First-principles data

1. titanium(IV) nitrate (P21/c, No. 14): r2SCAN+rVV10 electron polaron level below the CBM 0.66 eV, self-trapping energy of the electron polaron 0.31 eV, depth of the self-trapped electron level on Ti 0.66 eV
2. BaHf(BO3)2 (R-3c): r2SCAN meta-GGA electron polaron level below the CBM 3.30 eV, self-trapping energy of the electron polaron 0.84 eV
3. Sr2LuNbO6 double perovskite: r2SCAN meta-GGA electron polaron level below the CBM 1.13 eV, self-trapping energy of the electron polaron 0.30 eV, depth of the self-trapped electron level on Nb 1.13 eV
4. Y6WO12 (R-3): r2SCAN meta-GGA electron polaron level below the CBM 1.84 eV, self-trapping energy of the electron polaron 0.87 eV, depth of the self-trapped electron level on Y 0.00 eV